Simulation summary

compound; system; functional; remark; result
H3PO4-assisted Si-O hydrolysis step in aqueous etching of SiGe (modeled by the SiH(GeH3)2-OH cluster); 3 additional explicit water molecules, 1 M etchant, associative mechanism; ωB97M-V/SMD//B3LYP-D4; this method missed its lab check; "Gibbs free energy of association of the separated reactants into the reactant complex at 25 °C 18.9 kJ mol⁻¹; free energy of activation from the separated reactants to the first transition state at 25 °C (Si–O bond formation with 2 hydrogen transfers) 66.7 kJ mol⁻¹; free energy of the adduct intermediate relative to the isolated reactants at 25 °C 65.9 kJ mol⁻¹; relative free energy of the product complex (PC) at 25 °C, with the sum of the isolated reactants set to zero 22.4 kJ mol⁻¹"
the aqueous cleavage of the Ti-O bond of Ti(OSiH3)2(OH)-OSiH3 (a cluster model of a silicate of Ti) by HF2⁻; 3 further explicit waters, etchant at 1 mol/L, a path on which the metal first binds the new group; LC-ωPBE-D3(BJ)/SMD//B3LYP-D4; "this method missed its lab check; includes the metal's uptake of water; the metal may hold too few waters; forms with a further bridge, which can be much lower, were left out"; "Gibbs free energy of association of the separated reactants into the reactant complex at 25 °C 20.1 kJ mol⁻¹; Gibbs free energy of the first transition state (Ti-F bond formation and H transfer) relative to the separated reactants at 25 °C 32.1 kJ mol⁻¹; free-energy difference at 25 °C (first intermediate, with the bond intact and a non-water entering group attached to the metal, minus separated reactants) -15.0 kJ mol⁻¹; relative free energy of TS2 at 25 °C (Ti-F bond formation, separated reactants taken as zero) 17.3 kJ mol⁻¹; Gibbs energy of the 2nd intermediate with respect to the infinitely separated reactants at 25 °C (bond retained, new group other than water coordinated to the metal) -36.4 kJ mol⁻¹; Gibbs free energy of TS3 (H transfer) relative to the separated reactants at 25 °C 1.8 kJ mol⁻¹"